Simulation summary

Compound; Case; Method; Remark; Result
a-SiO2 with 4.1 surface OH sites per nm²; "band of the rock of CH3 bonded to C (mixed with the C-C stretch of CH2 bonded to C and Si; wag of CH2 bonded to C and Si; the lower in wavenumber of 2 such; one mode per cell) at the reacting site before the step O-H* + O-Si(nPr)Cl2* → (O)2Si(nPr)Cl* + HCl (earlier: Si(nPr)Cl3 binds at O-H and loses Cl as HCl), slab model with a cell area of 1.5 nm²"; rev-vdW-DF2; "not checked against measurements; one small patch, and a learned potential made the glass"; infrared intensity (per cell, field normal to the surface) 0.0 km/mol
clean Mo(110); "band of the bend of CH bonded to two C and Mo (mixed with the C-C stretch of CH bonded to two C and Mo; bend of CH bonded to two C and two Mo; the higher in wavenumber of 2 such; one mode per cell) at the reacting site before the step C5H5* → C5H4* + H* (earlier: Cp is adsorbed alone), slab model with a cell area of 1.1 nm²"; PBEsol; not checked against measurements; infrared intensity (per cell, field normal to the surface) 0.0 km/mol
a-InGaZnO4 with 6.9 surface OH sites per nm²; "band of the rock of CH3 bonded to C (mixed with the twist of CH2 bonded to C and Zn; the higher in wavenumber of 2 such; one mode per cell) at the reacting site after the step O-H* + ZnEt2 → O-ZnEt* + C2H6, slab model with a cell area of 1.2 nm²"; PBEsol; "not checked against measurements; one small patch, and a learned potential made the glass; the product may have lower forms; rough, from few k-points"; infrared intensity (per cell, summed over both in-plane directions) 2.9 km/mol
hydrogen-terminated Si(001) 2×1 surface; "band of the bend of GeH bonded to B, Ge and two Si (mixed with the Ge-B stretch of BH2 bonded to two Ge; 2 modes per cell) at the reacting site after the step BH3(g) + H* → BH2* + H2(g) (at a surface Ge atom next to Ge), slab model with a cell area of 2.4 nm²"; PBEsol; "not checked against measurements; the product may have lower forms"; infrared intensity (per cell, field normal to the surface) 0.8 km/mol